amorphous HfO2 with 6.7 OH/nm², HfCl4 adsorbed on a full inhibitor layer of butyl(dimethylamino)dimethylsilane (bound by SiMe2(nBu)(NMe2) + H* → SiC6H15* + C2H7N; 2.5 per nm²), simulation cell cross-section 1.19 nm² by transition-state theory on r2SCAN+rVV10 (remark: not checked against measurements; one patch of a glass that a learned potential made; with estimated vibrations) => Arrhenius activation energy of molecular desorption at 250 °C 0.36 eV, log10 of the desorption prefactor of the molecularly adsorbed species in s⁻¹ at 250 °C 16.5, log10(k_des/s⁻¹) for molecular desorption at 150 °C 12.1, log10(k_des/s⁻¹) for molecular desorption at 250 °C 13.0